Calculations on Ba₂Ta₂O₇ (Immm) with r2SCAN+rVV10 yield a magnetic moment of 0.00 μ_B/atom.
Calculations on Ag₂BeGeS₄ (I-4) with HSE06 yield a lowest energy change on exchanging the positions of two dissimilar atoms of 1.19 eV.
Calculations on Ba2TiO4 (P21/c) with PBEsol yield a magnetic moment of 0.00 μ_B/atom.
With r2SCAN, we obtain for Sm₅Ga₂Te₂ (Cmce) (remark: 4f moments left out) a highest magnetic moment on any atom of 0.43 Bohr magnetons, a magnetization of 0.14 T, an unsigned degree of spin polarisation at EF of 56 % and an energetic preference for ferromagnetism over the lowest-lying alternative ordering of 5 meV per magnetic atom.
Calculations on SmSb₃Se₆(10-2) (P2₁/m) with r2SCAN+rVV10 yield an E_surf of 0.28 J/m2.
Calculations on CsCl-type cesium auride with HSE06 yield a computed minimum direct band gap of 1.82 eV and a computed Eg^SOC of 1.14 eV. Experimentally, it has an optical gap of 2.5 eV (strong excitonic absorption threshold, weaker absorption at lower energies, optical absorption).
With HSE06, we obtain for SrPrCuSe₃ (Pnma) (remark: 4f levels left out) a computed minimum direct band gap of 1.80 eV and a computed Eg^SOC of 1.73 eV.
With r2SCAN, we obtain for the (10-2) surface of La6Ir3Ga (P21/m) a work function of 3.10 eV.
With r2SCAN, we obtain for PdIrO₄(10-2) (P2/m) an E_surf of 1.33 J/m2.
Calculations on CsMn4S8 (R-3m) with r2SCAN yield a bulk modulus B0 of 24 GPa.
Calculations on UWC₂(011) (Pnma) with r2SCAN yield an E_surf of 2.45 J/m2.
With band alignment in G0W0 (on r2SCAN's bands), we obtain for cubic barium titanium oxide(211) (remark: the crystal distorts in a learned potential) an E_vac − E_VBM at the G0W0 level of 6.82 eV and a G0W0 electron affinity of the most stable surface of 3.49 eV. As measured, BaTiO3 (P4mm) has an electron affinity of 3.82 eV.
With RPBE, we obtain for cubic zirconium mononitride(100) (remark: on (100), next to Zr) a RPBE activation energy for H₂ dissociation from the gas phase of 0.80 eV, a RPBE energy of the H₂ dissociation transition state relative to the gas-phase molecule and clean surface of 0.80 eV and a RPBE dissociative adsorption energy of H₂ (adjacent fragments) of 0.35 eV.
Calculations on La₈Sn₅Bi(112) (I-4) with r2SCAN+rVV10 yield an E_surf of 1.05 J/m2.
Calculations on NbCoSi (Pnma) with r2SCAN yield a ρ of 7.55 g/cm^3, a formation energy ΔEcp relative to the most competing phases of -91 meV atom⁻¹, a cohesive energy per atom of 5.97 eV/atom and a total DOS at the Fermi energy of 0.25 per eV per atom.
With r2SCAN+U, we obtain for interstitial B in La2NiO4 (Cmce) (remark: with the framework broken) a B–host binding energy for a single guest atom of -2.55 eV.
With r2SCAN, we obtain for Ca₂AgZn₃(31-2) (Cm) an E_surf of 0.84 J/m2.
With r2SCAN, we obtain for RhH (rhodium monohydride) (Fm-3m) (non-spin-polarized) an average volume per atom of 8.1 Å³ per atom.
Calculations on Y35ScMo6O72 (P1) with HSE06 yield a computed Eg^SOC of 3.63 eV.
Calculations on MgHg₂Te₃(33-1) (Cc) with r2SCAN+rVV10 yield an E_surf of 0.32 J/m2.
With r2SCAN, we obtain for the (131) surface of TiWB (Cmcm) an E_surf of 3.37 J/m2.
Calculations on a Pd_B center in MgB₇ (magnesium heptaboride) (Imma) with the study of a defect (r2SCAN, against HSE06's band edges) yield a defect formation energy at mid-gap under the most favorable growth conditions of 4.38 eV.
Calculations on ScTi₂Al₅ (I4/mmm) with r2SCAN yield a ΔHf of -0.46 eV/atom.
With r2SCAN, we obtain for the (100) surface of BaPt2SnSb (P21/m) a work function of 3.75 eV.